Computed values

When the (11$\bar{2}$0) Sc$_{3}$InN$_{4}$ surface (space group #166) (film thickness 6.4 Å) is calculated with WC, the ionization energy is 3.75 eV. We ran DFT-r2SCAN on Cs$_{3}$KAg$_{4}$Ti$_{2}$Te$_{8}$ (space group #38) and found that its hole mass (harmonic mean over directions) is 0.438 m_e and its energy of mixing from Cs2Ag2TiTe4 and K2Ag2TiTe4 in the P42/mcm structure is 2.463 meV/atom. We ran PET-OMat-S (machine-learned potential) on neutral lithium at an interstitial site in TiPtSi (space group #216) (pure-element reservoirs, 24-atom supercell) and found that its formation energy is -0.27 eV. We ran DFT-PBEsol on In2GaAl3P6 (space group Cm) (remark: doubtful) and found that its mean electron effective mass is 0.33 m_e. We ran DFT-PBEsol on cadmium incorporated on the copper sublattice (site 1 of 2) in famatinite (Cu$_{3}$SbS$_{4}$) (site fraction 1/12) and found that its density of states within about 0.4 eV of the Fermi level is 0.339 states/eV per atom. We ran DFT-PBEsol on a (11-20) slab of Li2AuAlAs2 (space group R3m, No. 160) (film thickness 8.5 Å) and found that its surface energy is 0.39 J/m2. When Si$_{3}$Ge$_{5}$ (space group #215) is calculated with DFT-PBE (remark: doubtful), the energy of mixing from Ge and Si in the Fd-3m structure is 26.53 meV/atom. We ran DFT-PBE on the (100) SnSi surface (space group #119) (film thickness 16.1 Å) and found that its surface energy is 0.56 J/m2. We ran DFT-PBE on the (11$\bar{2}$0) TaP surface (space group #187) (film thickness 9.9 Å) and found that its density of states within about 0.2 eV of the Fermi level is 0.463 states/eV per atom. When the (101) surface of W2B (space group I4/mcm) (9.0 Å film) is calculated with DFT (LDA), the density of states within about 0.2 eV of the Fermi level is 0.578 states/eV per atom. When LaB$_{6}$ (space group #221) is calculated with RPBE (remark: doubtful), the density of states within about 0.4 eV of the Fermi level is 0.134 states/eV per atom. We ran LAK on Fe$_{7}$Co (space group #229) and found that its density of states within about 0.4 eV of the Fermi level is 0.495 states/eV per atom, its spin polarisation near the Fermi level is -55.95 % and its largest spin moment on one atom is 2.743 μB. We ran PET-MAD-S 1.6+D3(BJ) (machine-learned potential) on Br substituting for Se in 1T-SnSe2 (space group P-3m1) (1 in 18) and found that its substitution energy is -0.92 eV. We ran r2SCAN+rVV10 on MgSn5O6 (space group Cm) and found that its hole mass (harmonic mean over directions) is 0.824 m_e. We ran HSE06@PBE on the (111) α-Li$_{2}$O surface (film thickness 8.0 Å) and found that its computed band gap is 4.30 eV. In experiments on bulk Li2O (Fm-3m), the band gap is 8.0 eV (single crystal). We ran DFT-PBEsol on the (11$\bar{2}$0) Li$_{3}$ZnSn surface (space group #160) (film thickness 4.6 Å) and found that its surface energy is 0.81 J/m2. When Zr substituting for Ti in γ-TiAl (space group P4/mmm) (12.5% Zr) is calculated with DFT-PBEsol, the lattice constant a is 2.822 Å, the lattice constant c is 4.059 Å, the mean distance from the doped site to its 12 nearest neighbours is 2.871 Å and the change in volume per atom is 2.476 %. We ran DFT-r2SCAN on a neutral missing strontium atom in SrSi$_{2}$ (space group #213) (24-atom supercell, Sr-rich conditions) and found that its formation energy is 2.80 eV. When C substituting for N (site 3 of 5) in Al2B3N5 (space group Cm) (20% C) is calculated with DFT-PBEsol, the computed widest gap near the Fermi level is 1.329 eV and the computed gap between filled and empty levels is 0.000 eV. When the (10$\bar{1}$0) WN surface (space group #186) (film thickness 7.5 Å) is calculated with DFT-PBEsol, the mean distance to the nearest neighbour is 1.972 Å, the distance between the film's outermost nuclei is 5.935 Å and the shortest distance between two atoms is 1.917 Å. We ran PBE+D3(BJ) on 1T-TiSe2 (space group P-3m1) and found that its lattice constant a is 3.481 Å, its lattice constant c is 5.846 Å, its density is 5.570 g/cm³, its mean distance to the nearest neighbour is 2.541 Å and its mean spacing of the layers is 5.846 Å. Experiment gives it a = 3.54, c = 6.01 Å (1T) and a density of 5.26 g/cm³ (hexagonal). We ran MEAM (force field) on Fe$_{3}$Co (space group #65) and found that its volume is 11.6 Å³/atom. We ran DFT-PBEsol on arsenic incorporated on the germanium sublattice in A15 V$_{3}$Ge (space group #223) (12.5% As doping) (remark: doubtful) and found that its density of states within about 0.4 eV of the Fermi level is 1.083 states/eV per atom. We ran DFT (LDA) on the (10$\bar{1}$0) HfZr$_{2}$N$_{3}$ surface (space group #164) (film thickness 11.1 Å) (remark: doubtful: it includes the strain energy of another functional's geometry) and found that its surface energy is 3.13 J/m2. When the (111) body-centered cubic Ta surface (film thickness 10.4 Å) is calculated with PET-OMat-S (machine-learned potential), the surface energy is 2.55 J/m2. Experiment gives Ta (Im-3m) a mean surface energy of 2.5 J/m² (solid at melting point). When GaAl$_{4}$P$_{5}$ (space group #44) is calculated with PBE+D3(BJ) (remark: doubtful: it includes the strain energy of another functional's geometry), the formation energy is -0.57 eV/atom. When a neutral phosphorus self-interstitial in AlGaP$_{2}$ (space group #123) (32-atom host supercell) is calculated with DFT-PBEsol, the largest shift of a host atom is 0.424 Å. We ran DFT-PBEsol on Mg2HgZn3O6 (space group C2) and found that its formation energy is -1.67 eV/atom. When WMoTe$_{4}$ (space group #12) is calculated with DFT (LDA) (remark: doubtful), the mean electron effective mass is 0.47 m_e. We ran DFT-PBE on the (100) Ni$_{2}$GaBi surface (space group #31) (film thickness 8.1 Å) and found that its work function is 4.34 eV. When neutral lithium at an interstitial site in perovskite KMgF$_{3}$ (space group #221) (40-atom host supercell) is calculated with DFT-PBEsol (remark: doubtful), the net spin moment of the cell is 0.377 μB and the largest spin moment on one atom is 0.005 μB. When La$_{8}$O$_{4}$SeS$_{7}$ (space group #1) is calculated with PBE+D3(BJ) (remark: doubtful: it includes the strain energy of another functional's geometry), the energy of mixing from La2OSe2 and La2OS2 in the P21/c structure is 5.226 meV/atom.